Calculated properties

Formula  Symmetry  System  Theory  Remark  Result
Ba₂PbTiO₆  Fm3̄m, cubic  -  r2SCAN  -  G-modulus 90 GPa; elastic modulus 225 GPa
BaBi₄Sn₄O₁₅  Cmc2₁, orthorhombic  (001)-oriented surface  r2SCAN  may be polar  γ_surf 0.79 J/m^2
Li₁₀Au₃Zn₄GaAl₂As₁₀  C2, monoclinic  (021)-oriented surface  r2SCAN  -  γ_surf 0.58 J/m^2
Hf₂(CN₂)N₂  P3̄m1, trigonal  -  HSE06  -  computed bandgap energy 3.55 eV
HfSnS3  Pnma  (001) surface  r2SCAN+rVV10  -  γ_surf 0.23 J/m^2
Fe₃Ge₂O₈  Pnnm, orthorhombic  -  r2SCAN+U  -  total magnetic moment per atom 0.00 Bohr magnetons per atom
TiFe₄Co₂Al₂Si₃  P3̄m1, trigonal  (101̄3)-oriented surface, ISPIN = 1  r2SCAN  -  γ_surf 2.63 J/m^2
CdZn₇Se₈  F4̄3m, cubic  -  r2SCAN  -  lattice thermal conductivity along the most conductive direction at 300 K (BTE, r2SCAN) 9.18 W m-1 K-1
ZnSnO2  Pbca  -  HSE06  -  computed Eg^dir 3.18 eV; computed band gap with SOC 3.17 eV; mass density 5.40 g/cc; E_hull (compound itself excluded from the hull) 30 meV per atom
InBO₂  R3c, rhombohedral  carriers: holes  HSE06 with spin-orbit coupling where it matters, averaged at 300 K, over all directions  -  average effective mass of holes with the HSE06 hybrid functional 0.43 m₀
Na₂BiInSe₄  P2/c, monoclinic  -  r2SCAN  -  atomic volume 25.4 A^3/atom
Pd₆PbSn  P4/mmm, tetragonal  -  r2SCAN  -  G-modulus 55 GPa; elastic modulus 147 GPa
CuCrO₂  P6₃/mmc, hexagonal  temperature: 300, grain: 100  Boltzmann equation in r2SCAN+U  -  average frequency-normalised phonon broadening at 300 K from r2SCAN+U Boltzmann transport calculations 0.80 %; coherence fraction κC/κL at 300 K (r2SCAN+U, BTE) 0.31 %
Mg₃CdSb₈  C222, orthorhombic  -  r2SCAN+rVV10  -  atomic volume 30.8 A^3/atom
LiNi₂Si  Fm3̄m, cubic  spin-orbit: if heavy  r2SCAN  -  r2SCAN resistivity of a square wire of width 8 nm at 300 K, including any spin-orbit correction 15.3 μΩ·cm
HgCdZn  I4mm, tetragonal  -  r2SCAN  -  bulk modulus B0 54 GPa
Cs5KTi2O7  Pc  (101) surface  r2SCAN  -  γ_surf 0.23 J/m^2
RbAgCdTe₂  Cccm, orthorhombic  (111)-oriented surface  r2SCAN+rVV10  -  γ_surf 0.40 J/m^2
Ca₄Tm₂Pb₂CO  P4/mmm, tetragonal  -  revTPSS  -  atomic volume 22.8 A^3/atom
LiTiOF₃  Pc, monoclinic  -  r2SCANh  -  clamped-ion dielectric permittivity ε(∞) 3.03; lowest optical phonon frequency at Γ 85 1/cm; maximum zone-center phonon frequency with LO-TO splitting 960 1/cm
Sr2CaSbO6  P21/c  -  r2SCAN  -  mass density 5.02 g/cc; E_hull (compound itself excluded from the hull) 42 meV per atom; cohesive energy (E_coh) 5.04 eV/atom; DOS at EF 0.43 per eV per atom
Zr₂CoNiGeSb  R3m, rhombohedral  -  r2SCAN  -  bulk modulus B0 144 GPa
chalcopyrite InGaP₂  I4̄2d, tetragonal  -  DD-r2SCANH with spin-orbit coupling  -  lowest direct band-to-band transition energy minus band gap in DD-r2SCANH 0.00 eV
Zn₄TeO₇  F4̄3m, cubic  -  r2SCAN  -  ΔHf -1.38 eV/atom